Y3SI7 (P3m1, trigonal) was studied in r²SCAN+rVV10, where its mean Bader charge (Y) equals 1.98 e, its mean Bader charge (S) equals -1.28 e and its mean Bader charge (I) equals -0.67 e.
K3ScIn2O6 (C2/m, monoclinic) was studied in r²SCAN, where its mean Bader charge (K) equals 0.82 e, its mean Bader charge (Sc) equals 2.10 e, its mean Bader charge (In) equals 1.87 e and its mean Bader charge (O) equals -1.38 e.
Within r²SCAN+U+rVV10, Cs4KMn3Br12 (Im-3m, cubic) is found to have a mean Bader charge (Cs) of 0.86 e, a mean Bader charge (K) of 0.81 e, a mean Bader charge (Mn) of 1.39 e and a mean Bader charge (Br) of -0.70 e.
Within r²SCAN+rVV10, SrCaCdAsP (Cmc21) is found to have a mean Bader charge (Sr) of 1.45 e, a mean Bader charge (Ca) of 1.40 e, a mean Bader charge (Cd) of 0.29 e, a mean Bader charge (As) of -1.49 e and a mean Bader charge (P) of -1.65 e.
CsPr(SeO4)2 (P-3) was studied in r²SCAN, where its mean Bader charge (Cs) equals 0.92 e, its mean Bader charge (Pr) equals 2.39 e, its mean Bader charge (Se) equals 3.01 e and its mean Bader charge (O) equals -1.17 e.
Within r²SCAN, ThCr2Si2-type NdCo2P2 is found to have a mean Bader charge (Nd) of 1.58 e, a mean Bader charge (Co) of 0.05 e and a mean Bader charge (P) of -0.84 e.
YPdGe2 (Cmcm) was studied in r²SCAN, where its mean Bader charge (Y) equals 1.75 e, its mean Bader charge (Pd) equals -0.98 e and its mean Bader charge (Ge) equals -0.39 e.
Ge3SiTe4 (Pmn2_1, orthorhombic) was studied in r²SCAN+rVV10, where its mean Bader charge (Ge) equals 0.39 e, its mean Bader charge (Si) equals 0.41 e and its mean Bader charge (Te) equals -0.40 e.
Within r²SCAN+rVV10, InSn4Te5 (R-3m) is found to have a mean Bader charge (In) of 0.65 e, a mean Bader charge (Sn) of 0.68 e and a mean Bader charge (Te) of -0.67 e.
Within r²SCAN, La5AuAl19 (I4mm, tetragonal) is found to have a mean Bader charge (La) of 1.36 e, a mean Bader charge (Au) of -3.07 e and a mean Bader charge (Al) of -0.20 e.
Within r²SCAN+rVV10, Ba2Mg2P3 (C2/m, monoclinic) is found to have a mean Bader charge (Ba) of 1.32 e, a mean Bader charge (Mg) of 1.59 e and a mean Bader charge (P) of -1.94 e.
CaRh4P2 (P4_2/mnm, tetragonal) was studied in r²SCAN, where its mean Bader charge (Ca) equals 1.40 e, its mean Bader charge (Rh) equals -0.20 e and its mean Bader charge (P) equals -0.29 e.
Within r²SCAN, YScMgCo (P4mm, tetragonal) is found to have a mean Bader charge (Y) of 1.22 e, a mean Bader charge (Sc) of 1.26 e, a mean Bader charge (Mg) of -0.20 e and a mean Bader charge (Co) of -2.28 e.
Within r²SCAN, Sr2Pt2ZnAl (Ibam, orthorhombic) is found to have a mean Bader charge (Sr) of 1.33 e, a mean Bader charge (Pt) of -2.36 e, a mean Bader charge (Zn) of 0.26 e and a mean Bader charge (Al) of 1.80 e.
FrNa2BS3 (Pmmn, orthorhombic) was studied in r²SCAN+rVV10, where its mean Bader charge (Fr) equals 0.81 e, its mean Bader charge (Na) equals 0.85 e, its mean Bader charge (B) equals 1.73 e and its mean Bader charge (S) equals -1.42 e.
Within r²SCAN+U, Y2MoO5 (Pnma, orthorhombic) is found to have a mean Bader charge (Y) of 2.20 e, a mean Bader charge (Mo) of 2.31 e and a mean Bader charge (O) of -1.34 e.
Within r²SCAN, MgSi (Cmcm, orthorhombic) is found to have a mean Bader charge (Mg) of 1.57 e and a mean Bader charge (Si) of -1.57 e.
Within r²SCAN+rVV10, C2H8N4O6Zn (P-1) is found to have a mean Bader charge (Zn) of 1.42 e, a mean Bader charge (C) of 1.41 e, a mean Bader charge (O) of -1.26 e, a mean Bader charge (N) of -0.44 e and a mean Bader charge (H) of 0.64 e.
LaEuPd2As2 (P-3m1) was studied in r²SCAN, where its mean Bader charge (La) equals 1.67 e, its mean Bader charge (Eu) equals 1.46 e, its mean Bader charge (Pd) equals -0.64 e and its mean Bader charge (As) equals -0.93 e.
CuAu2Te4 (C2/m, monoclinic) was studied in r²SCAN, where its mean Bader charge (Cu) equals 0.31 e, its mean Bader charge (Au) equals -0.26 e and its mean Bader charge (Te) equals 0.05 e.
NiRhGe2 (Pmc2_1, orthorhombic) was studied in r²SCAN, where its mean Bader charge (Ni) equals -0.13 e, its mean Bader charge (Rh) equals -0.44 e and its mean Bader charge (Ge) equals 0.29 e.
Within r²SCAN+rVV10, C5H9EuN2O8 (C222_1, orthorhombic) is found to have a mean Bader charge (N) of -1.34 e, a mean Bader charge (H) of 0.28 e, a mean Bader charge (Eu) of 2.25 e, a mean Bader charge (C) of 1.64 e and a mean Bader charge (O) of -1.28 e.
Within r²SCAN, La4FeAl (P-1, triclinic) is found to have a mean Bader charge (La) of 0.72 e, a mean Bader charge (Fe) of -1.27 e and a mean Bader charge (Al) of -1.60 e.
Within r²SCAN, KCu2TaS4 (Ama2, orthorhombic) is found to have a mean Bader charge (K) of 0.88 e, a mean Bader charge (Cu) of 0.47 e, a mean Bader charge (Ta) of 1.92 e and a mean Bader charge (S) of -0.94 e.